Calculated properties

RbCoRhSe₃ [P2₁/m] / r²SCAN / magnitude of the Co quadrupole coupling constant: 42.0 MHz / highest nuclear quadrupole resonance frequency of cobalt: 8.52 MHz / electric field gradient (EFG) Vzz at rhodium nuclei: 1.31 ×10²¹ V/m² / quadrupole asymmetry parameter for rhodium: 0.47
Nd(SO₄)(OH) [P2₁/c] / r²SCAN / magnitude of the S quadrupole coupling constant: 2.76 MHz / highest nuclear quadrupole resonance frequency of sulfur: 1.44 MHz
ZrTiFe [Imma] / r²SCAN / magnitude of the Ti quadrupole coupling constant: 11.6 MHz / highest nuclear quadrupole resonance frequency of titanium: 2.36 MHz / electric field gradient (EFG) Vzz at iron nuclei: -1.63 ×10²¹ V/m² / quadrupole asymmetry parameter for iron: 0.08
HfTiO4 [P21212] / r²SCAN / magnitude of the Ti quadrupole coupling constant: 25.1 MHz / highest nuclear quadrupole resonance frequency of titanium: 5.39 MHz
La₂Pt₄ZnAl₃ [P4̄m2] / r²SCAN / magnitude of the Zn quadrupole coupling constant: 9.15 MHz / highest nuclear quadrupole resonance frequency of zinc: 2.75 MHz
TiRh₆Al [P4/mmm] / r²SCAN / magnitude of the Al quadrupole coupling constant: 0.587 MHz / highest nuclear quadrupole resonance frequency of aluminum: 0.176 MHz
LaBiSnO₆ [P3̄1c] / r²SCAN / magnitude of the O quadrupole coupling constant: 5.18 MHz / highest nuclear quadrupole resonance frequency of oxygen: 1.39 MHz
BiSbCl₆ [P1] / r2SCAN+rVV10 / magnitude of the Sb quadrupole coupling constant: 302 MHz / highest nuclear quadrupole resonance frequency of antimony: 88.6 MHz
La6Mg4Pd13 [Im-3m] / r²SCAN / magnitude of the Mg quadrupole coupling constant: 11.1 MHz / highest nuclear quadrupole resonance frequency of magnesium: 3.33 MHz
NaSbTeO₆ [P3̄1c] / r²SCAN / magnitude of the O quadrupole coupling constant: 6.75 MHz / highest nuclear quadrupole resonance frequency of oxygen: 1.80 MHz
PdCuSn₂ [P2₁/m] / r²SCAN / magnitude of the Cu quadrupole coupling constant: 20.9 MHz / highest nuclear quadrupole resonance frequency of copper: 10.7 MHz
In₂AlCrO₆ [R3] / r2SCAN+U / magnitude of the Cr quadrupole coupling constant: 0.072 MHz / highest nuclear quadrupole resonance frequency of chromium: 0.036 MHz